Simulation summary

With r2SCAN+D3(BJ), we obtain for S substituting for O (6-fold site) in Sr6NbO8 (I4/mmm) (1 in 16) a substitution energy of 3.15 eV.

Calculations on a Re(Ti) center in 1T-S₂Ti (site fraction 1/9) with vdW-DF3-opt2 yield a substitution energy of 3.38 eV.

With SOGGA, we obtain for a Ga(Al) center in Al₂Au₄CaSc (R3̄m) (site fraction 1/8) (remark: doubtful: it includes the strain energy of another functional's geometry) a substitution energy of 0.29 eV.

With DFT-PBEsol, we obtain for Cl substituting for S in stannite Cu2ZnSiS4 (I-42m) (1 in 16) (remark: doubtful) a substitution energy of 1.78 eV.

Calculations on an Ir(Ti) center in tausonite (O₃SrTi) (site fraction 1/8) with DFT-PBEsol yield a substitution energy of 7.64 eV.

With SevenNet-0 (machine-learned potential), we obtain for Hf substituting for Sc in ScNi2Ag (P4/mmm) (1 in 8) a substitution energy of 0.01 eV.

Calculations on a Zr(U) center in Si₃U (Pm3̄m) (site fraction 1/8) with TM yield a substitution energy of 0.54 eV.

Calculations on a Bi(Co) center in B2 CoTi (Pm3̄m) (site fraction 1/16) with DFT-PBEsol yield a substitution energy of 2.44 eV.

Calculations on a C(N) center (site 3 of 6) in N₂TiZr (P4mm) (site fraction 1/24) with DFT-HSE06 (remark: doubtful: it includes the strain energy of another functional's geometry) yield a substitution energy of 1.61 eV.

Calculations on a Pb(Tl) center (6-fold site) in Cl₉Nb₂S₄Tl₅ (Immm) (site fraction 1/10) with DFT-r2SCAN yield a substitution energy of 1.03 eV.

Calculations on a Pd(Si) center in 1T-SiTe₂ (site fraction 1/9) with r2SCAN+rVV10 yield a substitution energy of -1.49 eV.

Calculations on Na substituting for Ge (site 1 of 3) in CaGe2O5 (P-1) (1 in 8) with r2SCAN+D3(BJ)-ATM yield a substitution energy of 6.71 eV.

With DFT-r2SCAN, we obtain for a Cr(Al) center in Cr3Si-type AlNb₃ (site fraction 1/16) a substitution energy of 1.10 eV.

Calculations on a Hf(Ti) center in Cu₄MgTi (F4̄3m) (site fraction 1/4) with DFT-r2SCAN yield a substitution energy of -0.47 eV.

Calculations on an O(C) center (site 1 of 2) in CNTi₂ (P1̄) (site fraction 1/6) with DFT-PBEsol yield a substitution energy of -3.62 eV.

With MACE-MPA-0 (machine-learned potential), we obtain for a Li(Au) center in AuIn₄Pd₅ (P4/mmm) (site fraction 1/4) a substitution energy of -0.85 eV.

With SevenNet-0 (machine-learned potential), we obtain for a Pb(Ga) center in CdGaNO (Pca2₁) (site fraction 1/8) a substitution energy of 2.96 eV.

With DFT-r2SCAN, we obtain for Pt substituting for Pd in TiPdTe4 (P-3m1) (1 in 4) (remark: doubtful: it includes the strain energy of another functional's geometry) a substitution energy of -0.40 eV.

Calculations on a Cd(Sn) center (7-fold site) in Pt₃Sn₂ (Cmcm) (site fraction 1/12) with DFT-HSE06 yield a substitution energy of 1.13 eV.

Calculations on a Ti(Ta) center (site 2 of 2) in C₃HfNbTa (P4mm) (site fraction 1/8) with SCAN+rVV10 (remark: doubtful: it includes the strain energy of another functional's geometry) yield a substitution energy of -1.03 eV.

With DFT-HSE06, we obtain for a Rh(Co) center (next to 8 Al) in Al₃Co₄Ge (Pmmm) (site fraction 1/16) (remark: doubtful: it includes the strain energy of another functional's geometry) a substitution energy of -1.79 eV.

With vdW-DF2, we obtain for a Sr(Ba) center in BaLaMgO₆Ru (I4̄) (site fraction 1/4) (remark: not the ground state; doubtful: it includes the strain energy of another functional's geometry) a substitution energy of -0.33 eV.

Calculations on a Cd(In) center (next to 3 Bi, 6 In and 3 Sn) in BiIn₃Sn (C2/m) (site fraction 1/18) with DFT-r2SCAN (remark: doubtful: it includes the strain energy of another functional's geometry) yield a substitution energy of 0.35 eV.

Calculations on a Ge(Al) center in AlLa₅Pd₂ (Fmmm) (site fraction 1/4) with DFT-HSE06 yield a substitution energy of -1.12 eV.